crystal, space group, system, method, remark, result
H interstitial in amorphous In-Sn-Zn-O (In:Sn:Zn = 3:1:2), -, -, HISS + transition-state theory with r2SCAN prefactors, "a learned potential made the glass; the activation energy is too high, to judge by measurements on In-Ga-Zn oxides", "standard deviation over samples of the activation energy of the defect's diffusivity (charge +1, 100 to 400 °C) 0.12 eV"
N_O near the a-Al₂O₃/a-InGaZn₄O₇ interface, -, "2.3 Å into the amorphous Al2O3 from interface 1, at a site bonded to 4 Al, Fermi level at the VBM of amorphous InGaZn4O7, against N2 molecules and O2 molecules", HSE06, one site in one model; not checked against measurements, formation energy (charge +1) 3.78 eV; formation energy (charge 0) 5.50 eV; formation energy (charge -1) 7.40 eV
HZO, "Pc, monoclinic", "complex formed by a substitutional gallium impurity at the hafnium site and a substitutional tantalum impurity at the hafnium site (Ga_Hf–Ta_Hf), polar orthorhombic phase, Hf and Zr in alternate (001) planes, charge +1, spin 1/2, about C1 symmetry, nucleus: O with 1 Hf at 2.03 Å, 1 Ga at 2.04 Å and 1 Zr at 2.16 Å, 2.53 Å from the atom with the most spin", HSE06, "a lower, rearranged state exists", principal ¹⁷O hyperfine value (smallest in size) -0.90 MHz; principal ¹⁷O hyperfine value (middle in size) -1.24 MHz; principal ¹⁷O hyperfine value (largest in size) -50.8 MHz; core-polarization part of the isotropic ¹⁷O hyperfine coupling 13.9 MHz
GeH₄ adsorption on fluorinated rutile-phase SnO₂(110) (4.7 F_t and 4.7 F_br per nm²), -, "coverage 0.78 per nm², reacted: split into GeH2 (on F) and H2 (unbound), 2 Ge-H bonds opened and 1 H-H bond formed", r2SCAN+rVV10, "not checked against measurements; electrons probably enter the slab's conduction band, so it's sensitive to the cell and method; depends on the slab's thickness; other products may be lower", reactive adsorption energy from the gas (negative if exothermic) -0.41 eV
amorphous InGaZnO4 with 6.9 OH per nm², -, "surface In atom (bonded to 5 O, and to O of the adsorbate; 1.2 Å below the adsorbate-free surface's top heavy atom) beside the adsorbed product of the step O-Sn(OMe)3* + H2O → O-Sn(OH)(OMe)2* + MeOH (earlier: Sn(OMe)4 monomer binds at O-H and loses OMe as MeOH), coverage 0.86 per nm²", HSE06 ΔSCF on r2SCAN+rVV10 geometries, "its lab check passed, but had no case like this; one small patch, and a learned potential made the glass; the surface is metastable, as it has a lower form; the product may have lower forms", core-level In 3d5/2 binding-energy shift (relative to the substrate's own line) 0.55 eV
reduction half-reaction [WOCl(OH)₂(H₂O)₂] + H⁺ + e⁻ ⇌ [WCl(OH)₃(H₂O)₂] in aqueous solution, -, -, ωB97M-V/SMD//B3LYP-D4 with 12 explicit outer waters, the method's mean absolute error on like measurements is 0.19 V, standard reduction potential vs SHE -0.55 V
α-cristobalite SiO₂(101) at a hydroxyl coverage of 4.9 nm⁻² (one OH per silanol Si), -, "reaction Zr-O-H* + ZrCl4 → Zr-O-ZrCl3* + HCl (next cycle's ligand exchange; following O-H* + ZrCl4 → O-ZrCl3* + HCl and then O-ZrCl3* + H2O → O-ZrCl2(OH)* + HCl and then O-ZrCl2(OH)* + H2O → O-ZrCl(OH)2* + HCl and then O-ZrCl(OH)2* + H2O → O-Zr(OH)3* + HCl; the grafted Zr is bonded to one O and one OH of the surface), A_cell = 1.63 nm²", r2SCAN+rVV10, -, H-Cl distance at the transition state (a bond that the reaction forms) 1.34 Å; Zr-O distance at the transition state (a bond that the reaction forms) 2.01 Å; O-H distance at the transition state (a bond that the reaction breaks) 1.63 Å; Zr-Cl distance at the transition state (a bond that the reaction breaks) 2.87 Å
wurtzite AlN, P63mc, "B on Al's site next to Ge on Al's site, charge 0, spin 1/2, about C1 symmetry, nucleus: Al with 4 N at 1.85 to 1.90 Å, 3.24 Å from the atom with the most spin", DD-PBE0 on HSE06 geometries, this charge is never the stable one, quadrupole coupling eQVzz/h of ²⁷Al 2.11 MHz; net spin on the atom (in its Voronoi cell) 0.020 electrons